{"compound": "methylated amorphous SiO₂ as a model for SiOCH, with 2.8 Si–CH₃ nm⁻² and 1.4 OH nm⁻²", "system": "H2 adsorbed on a full inhibitor layer of butylphosphonic acid (bound by BuPO3H2 + OH* → PC4H10O3* + H2O; 0.7 per nm²), 1.45 nm² cell, gas at 10 Pa", "method": "transition-state theory on optB88-vdW//r²SCAN+rVV10", "remark": "r2SCAN+rVV10 missed its lab check on layers' densities and losses; one patch of a glass that a learned potential made; the slab may have a lower form", "log10 of the fractional coverage of physisorbed or chemisorbed intact molecules in equilibrium with the gas at 250 °C, not counting reactions": -7.6}